First-principles data

rVV10 predicts that HfSe₁₀Zr (No. 38) (-3.6% equibiaxial strain in (001), other strain components zero) has an energy relative to the unstrained structure of 27.91 meV atom⁻¹ and a mean biaxial stress (tension positive) of -4.981 GPa. DFT-PBEsol predicts that AlInNbZr (No. 99) (remark: doubtful) has an average Fermi velocity of 4.136 10⁵ m/s.